dissociation of an isolated MoClBr$_3$ molecule into MoClBr$_2$ and Br⁻ upon capture of a free electron
functional: ωB97M-V//ωB97X-D3(BJ)
remark: not checked against measurements
thermochemical threshold energy at 0 K: -0.59 eV

amorphous In-Ga oxide (In:Ga = 2:1), O vacancy (charge +1; the missing O was bonded to 3 In and 1 Ga; nearest metals In at 1.9 Å, In at 2.1 Å, Ga at 2.2 Å, In at 2.7 Å and Ga at 3.3 Å)
functional: HSE06 hybrid DFT
remark: not checked against measurements; a learned potential made the glass
energy relative to the mean of the two neighbouring charge states (positive if this form is never stable): 0.83 eV

gas-phase dissociative ionization e⁻ + Cu(acac)(C2H4) → Cu(C2H4)⁺ + acac + 2 e⁻, acac: acetylacetonato
functional: ωB97M-V//ωB97X-D3(BJ)
remark: not checked against measurements
thermochemical threshold energy at 0 K: 10.49 eV

hawleyite (cadmium(II) sulfide), point defect C$_\text{i}$, μ$_i$ = μ$_i$(pure element) for every species
functional: r2SCAN with HSE06 band edges
remark: a lower state may be missing; not checked against measurements
formation energy with Fermi level in mid gap: 4.66 eV
most stable charge with Fermi level in mid gap: 1 e

isolated system of one neutral strontium atom and one neutral lead atom, lowest state found, E(AB) − E(A) − E(B)
functional: scalar-relativistic r2SCAN
remark: not checked against measurements
interaction energy (0.8 Å apart): 720.6 eV
interaction energy (0.9 Å apart): 446.6 eV
interaction energy (1 Å apart): 284.8 eV

gaseous TaF5(NMe3)
functional: PBE0-D3(BJ)
dipole moment: 5.30 D
HOMO energy: -9.22 eV
computed HOMO-LUMO gap: 7.66 eV
zero-point energy: 356.1 kJ/mol
standard entropy at 298 K: 482 J/(mol K)
harmonic wavenumber of the strongest infrared band: 635 cm-1

rearranged form of hydroxylated hexagonal La2O3(0001), with OH, after adsorbing 6.7 HF per nm², removal of one surface atom as LaF3(g), 1.20 nm² cell
functional: RPBE//r2SCAN+rVV10
remark: not checked against measurements; a rebuilt layer, which a real surface needn't reach; an upper bound
removal energy (at the easiest site found, with any ligands taken from the surface): 3.01 eV

α-cristobalite SiO$_2$(101) surface with 4.9 single silanol groups per nm², F atom (bonded to Ge) of intact adsorbed GeF4, coverage 0.61 × 10¹⁴ cm⁻²
functional: r2SCAN ΔSCF on r2SCAN+rVV10 geometries
remark: not checked against measurements; at best metastable, as a reacted form is lower
core-level F 1s binding-energy shift (relative to F bonded to Ge in gaseous GeF4): -2.26 eV
initial-state part of the F 1s shift (relative to F bonded to Ge in gaseous GeF4): -1.62 eV
final-state (screening) part of the F 1s shift (relative to F bonded to Ge in gaseous GeF4): -0.64 eV

Ca-Ta co-doped wurtzite GaN with 25% Ca and 12.5% Ta on the cation sites, σ = 0, single SQS configuration, Ga$_{30}$Ca$_{12}$Ta$_6$N$_{48}$
functional: HSE06 hybrid DFT
remark: not checked against measurements; functionals disagree widely
electromechanical coupling kt²: 0.0 %

gaseous RhF5
functional: PBE0-D3(BJ)//ωB97X-D3(BJ)
remark: the singlet is spin-contaminated, so the true gap may be twice this
energy of the singlet relative to the triplet: 24.0 kJ/mol

Si–Ge bond cleavage by aqueous OH⁻ in Si(OSiH$_3$)$_2$(GeH$_3$)-GeH$_3$ (a cluster model of SiGe beneath its native oxide), extra explicit waters: 3, etchant: 1 M, mechanism: associative
functional: ωB97M-V/C-PCM//B3LYP-D4
remark: this method missed its lab check
Gibbs energy of the reactant complex relative to the separated reactants (25 °C): 48.5 kJ/mol
Gibbs energy of the first transition state relative to the separated reactants (Si-O forms and H transfer, 25 °C): 35.3 kJ/mol
Gibbs energy of the first intermediate relative to the separated reactants (adduct, 25 °C): -12.0 kJ/mol
Gibbs energy of the second intermediate relative to the separated reactants (with the bond broken and a new group on the center, 25 °C): -49.1 kJ/mol
Gibbs energy of the third transition state relative to the separated reactants (H transfer, 25 °C): -36.0 kJ/mol
Gibbs energy of the product complex relative to the separated reactants (25 °C): -116.2 kJ/mol

polar o-Hf$_{0.5}$Zr$_{0.5}$O$_2$ with 18.8% of the cations replaced by Bi and 4.69% of the O sites left vacant as compensation, stress-free, single Hf$_{13}$Zr$_{13}$Bi$_6$O$_{61}$ special quasirandom structure, collective polarization reversal through the Pbcm intermediate with oxygen crossing the cation planes
functional: r2SCAN+rVV10
mean travel of the anions relative to the cations: 0.669 Å
effective charge of an anion over its travel: -2.08 e

polar Pca2₁ Hf$_{0.5}$Zr$_{0.5}$O$_2$ with cation-site fractions of 3.12% La and 3.12% Ta, zero stress, single Hf$_{15}$Zr$_{15}$LaTaO$_{64}$ SQS, lowest-energy unconstrained switching path found, 32 f.u. reversed
functional: r2SCAN meta-GGA
remark: not checked against measurements
switching barrier: 48.4 meV per formula unit

Al-terminated D022 Al3Ti(101) with a flat, clean surface, cut with its top layer 0.87 Å above the next (Ti) layer, primitive surface cell
functional: PBEsol + Boltzmann transport
remark: the same calculation in r2SCAN missed its lab check on pure metals
diffuseness 1 - p of electron scattering (share of drift momentum lost, 0 if specular): 0.434
added resistivity times thickness per surface of a thick film (averaged over current directions): 13.27 μΩ cm nm
added resistivity times thickness per surface of a thick film (current along [010]): 10.92 μΩ cm nm
added resistivity times thickness per surface of a thick film (current along [10-1]): 15.64 μΩ cm nm
diffuseness 1 - p of electron scattering (share of drift momentum lost, 0 if specular) (before relaxation): 0.436
added resistivity times thickness per surface of a thick film (if it were fully diffuse): 30.57 μΩ cm nm

gas-phase reaction CuCl(C2H4) → CuCl + C2H4
functional: PBE0-D3(BJ)
Cu-C distance to the leaving ligand in the reactant: 2.012 Å
total Wiberg-Mayer bond order to the leaving ligand: 0.68
Bader charge on the leaving ligand in the reactant: 0.05 e
electronic dissociation energy to unrelaxed fragments: 181 kJ/mol

Cl-loss channel forming Te(NCO)⁻ in DEA to gaseous TeCl(NCO)
functional: r2SCAN-D4//ωB97X-D3(BJ)
remark: not checked against measurements
thermochemical threshold energy at 0 K: 0.23 eV

uncovered (110) face of molybdenum, adsorbed product of the step C5H5* → C5H4* + H* (earlier: Cp is adsorbed alone), coverage 0.89 × 10¹⁴ cm⁻²
functional: r2SCAN on r2SCAN+rVV10 geometries
remark: the product may have lower forms
work function with the adsorbate: 4.09 eV

amorphous In-Ga-Zn-O (In:Ga:Zn = 2:1:2), O atom (neighbours Ga at 1.90 Å (which has 3 O), In at 2.21 Å (5 O), In at 2.35 Å (6 O), In at 2.41 Å (6 O); 2.64 Å from the defect) at interstitial H (charge -1; as H on metal; nearest metals Ga at 1.6 Å, Ga at 2.1 Å, Zn at 2.9 Å, Ga at 3.2 Å and Ga at 3.2 Å)
functional: r2SCAN meta-GGA
remark: such values missed their lab check; a learned potential made the glass; usually not the lowest form at this charge
quadrupole coupling C_Q of ¹⁷O: -3.60 MHz
field-gradient asymmetry η: 0.15

Hf$_{0.5}$Zr$_{0.5}$O$_2$ in the polar orthorhombic Pca2_1 structure with Gd replacing 6.25% and Ce replacing 3.12% of the cations, charge-balanced by vacancies on 1.56% of the O sites, no applied stress, random alloy modelled by one Zr$_{15}$Hf$_{14}$Gd$_2$CeO$_{63}$ SQS, single-domain, axis convention: 1 the longest axis, 3 parallel to P on the fluorite-referenced branch
functional: r2SCAN+rVV10
remark: not checked against measurements
piezoelectric constant e33: -1.43 C/m²
piezoelectric constant e31: -1.22 C/m²
piezoelectric constant e32: -1.62 C/m²
piezoelectric constant e15: -0.13 C/m²
piezoelectric constant e24: 0.66 C/m²

Si$_2$H$_6$(ads) → 2 SiH$_3$(ads) on NbSi$_2$(10$\bar{1}$2) with Si termination
functional: harmonic transition-state theory on optB88-vdW//rev-vdW-DF2
remark: the same calculation in rev-vdW-DF2 missed its lab check on barriers; it probably has a faster way to split; the saddle is mainly another motion than the bond's breaking
log10 of the forward rate constant in s⁻¹ (200 °C): 9.4
log10 of the forward rate constant in s⁻¹ (300 °C): 9.9
log10 of the forward rate constant in s⁻¹ (400 °C): 10.3
log10 of the backward rate constant in s⁻¹ (300 °C, per site at unit coverages): 2.2
log10 of the reaction probability per collision from the gas (300 °C): -0.1

rearranged form of amorphous Si3N4 with F and NH, after replacing 3.4 N per nm² by 3 F each, reaction N(surface) + 3/2 F2(g) → 3 F(surface) + 1/2 N2(g), 1.16 nm² slab cell
functional: r2SCAN+rVV10
remark: not checked against measurements; a rebuilt layer, which a real surface needn't reach; its edge-sharing tetrahedra may be unusually reactive; one patch of a glass that a learned potential made
mean reaction energy (from zero up to this coverage): -11.38 eV

substrate-free film of 10 cation layers cut parallel to (100) from crystalline TiO$_2$ of the α-PbO$_2$ structure type (Pbcn), clean slab, indexed to a 4.5 × 5.5 × 4.9 Å bulk cell
functional: r2SCAN+rVV10
remark: not checked against measurements; these methods wrongly put other TiO2 phases below rutile
energy relative to the bulk rutile (P42/mnm) phase: 262.5 meV per cation
energy of the crystal that it was cut from relative to the bulk rutile (P42/mnm) phase: -26.6 meV per cation

amorphous indium zinc oxide with an atomic In:Zn ratio of 5:1, H atom (neighbours In at 1.84 Å (which has 4 O), In at 2.03 Å (5 O); nearest O at 2.88 and 2.94 Å) at an O vacancy holding one H (charge +1; as H on metal; the missing O was bonded to 4 In; nearest metals In at 2.0 Å, In at 2.2 Å, In at 2.8 Å, In at 3.0 Å and In at 3.6 Å)
functional: LAK on r2SCAN geometries
remark: such values missed their lab check, which had only other elements; a learned potential made the glass
quadrupole coupling C_Q of ²H: 0.051 MHz
field-gradient asymmetry η: 0.40

the reaction AlI2* + NiCl2* → AlClI2* + NiCl* on Al/Ni-terminated NiAl(110)
functional: harmonic transition-state theory on optB88-vdW//rev-vdW-DF2
remark: the same calculation in rev-vdW-DF2 missed its lab check on barriers; further bonds break past the saddle
log10 of the forward rate constant in s⁻¹ (200 °C, per site at unit coverages): 9.8
log10 of the forward rate constant in s⁻¹ (300 °C, per site at unit coverages): 10.3
log10 of the forward rate constant in s⁻¹ (400 °C, per site at unit coverages): 10.6

amorphous In-Ga-Zn-O (In:Ga:Zn = 1:3:2), O atom (neighbours Ga at 1.87 Å (which has 4 O), Ga at 1.87 Å (4 O), Ga at 1.88 Å (4 O)), quenched sample no. 4, free of defects
functional: LAK ΔSCF on r2SCAN geometries
remark: not checked against measurements; a learned potential made the glass
core-level O 1s binding-energy shift (relative to its element's mean in the defect-free film): 0.76 eV

reaction Al(C2H5)3(g) + 1/3 [CuI]3(g) → Cu(s) + Al(C2H5)2I(g) + 1/2 C2H4(g) + 1/2 C2H6(g)
functional: ωB97M(2) with measured sublimation enthalpies
remark: the same calculation in ωB97M-V missed its lab check
reaction enthalpy at 298 K: -0.54 eV

MoOBr$_4$(a) → MoBr$_4$(a) + O(a) on the Si-terminated (112) face of the tetragonal polymorph of MoSi$_2$
functional: harmonic transition-state theory on rev-vdW-DF2
remark: this method missed its lab check on barriers; a lower path, on which other bonds change too, may exist; only an estimate, as no saddle converged
log10 of the backward rate constant in s⁻¹ (300 °C, per site at unit coverages): 7.2
log10 of the reaction probability per collision from the gas (300 °C): 0.0

amorphous Ga-Zn oxide (Ga:Zn = 1:5), Zn atom (bonded to 4 O; 2.47 Å from the defect) at interstitial H (charge +1; as a hydroxyl; nearest metals Zn at 2.3 Å, Zn at 2.4 Å, Zn at 2.5 Å, Zn at 2.7 Å and Zn at 3.0 Å)
functional: r2SCAN meta-GGA
remark: not checked against measurements; a learned potential made the glass; without the cell's charged background, about 0.2 eV higher per unit of positive charge; with the core hole its sign may differ
initial-state Zn 1s binding-energy shift (relative to its element's mean in the defect-free film): -0.28 eV
initial-state Zn 1s binding-energy shift (relative to the same atom without the defect): 0.14 eV

clean strained Ge(001)-(2×1), ε$_∥$ = −3.0%, reaction GeH4(g) → GeH3* + H* (dissociative adsorption) at the two atoms of one dimer (bare Ge and bare Ge), in-plane supercell area 2.41 nm²
functional: HSE06-D3(BJ)//r2SCAN+rVV10
remark: not checked against measurements
adsorption energy before reaction (negative if bound): -0.45 eV
reaction energy (from the separated reactants to the product): -1.73 eV

amorphous Ga$_2$O$_3$, O atom (neighbours Ga at 1.89 Å (which has 4 O), Ga at 1.89 Å (4 O), Ga at 1.90 Å (3 O); 2.52 Å from the defect) at an O vacancy holding one H (charge 0; as H on metal; the missing O was bonded to 3 Ga; nearest metals Ga at 1.7 Å, Ga at 1.9 Å, Ga at 2.5 Å, Ga at 3.3 Å and Ga at 3.3 Å)
functional: r2SCAN meta-GGA
remark: not checked against measurements; a learned potential made the glass; this form is never the stable one in HSE06
isotropic ¹⁷O hyperfine coupling: -66.4 MHz
principal ¹⁷O hyperfine value (smallest in size): -56.9 MHz
principal ¹⁷O hyperfine value (middle in size): -57.4 MHz
principal ¹⁷O hyperfine value (largest in size): -84.9 MHz

wet-etch step in which H$_2$SO$_4$ in water breaks the Ge-O bond of the GeO$_2$ cluster model Ge(OH)$_3$-OGe(OH)$_3$, microsolvated by 3 additional H2O, c(preassociated etchant) = 1 mol/L, associative path
functional: ωB97M-V/SMD//B3LYP-D4
remark: this method missed its lab check
electronic energy of the reactant complex relative to the separated reactants: -69.0 kJ/mol
electronic energy of the first transition state relative to the separated reactants (Ge-O forms and H transfer): -42.7 kJ/mol
electronic energy of the first intermediate relative to the separated reactants (adduct): -73.6 kJ/mol
electronic energy of the second transition state relative to the separated reactants (H transfer): -41.7 kJ/mol
electronic energy of the second intermediate relative to the separated reactants (adduct): -47.6 kJ/mol
electronic energy of the third transition state relative to the separated reactants (H transfer): -35.5 kJ/mol

amorphous In2O3, O atom (bonded to 4 In; 2.68 Å from the defect) at interstitial H (charge -1; as H on metal; nearest metals In at 1.8 Å, In at 2.3 Å, In at 2.5 Å, In at 2.5 Å and In at 3.2 Å)
functional: HSE06 on r2SCAN geometries
remark: such values missed their lab check; a learned potential made the glass; usually not the lowest form at this charge
quadrupole coupling C_Q of ¹⁷O: -1.79 MHz